{"compound": "additional He atom in a-TiN", "system": "averaged over cells, highest saddle of the easiest percolating path", "method": "DFT-r2SCAN", "remark": "a learned potential made the glass", "distance from He to the nearest host atom [Å]": 1.91, "coordination number of He": 5}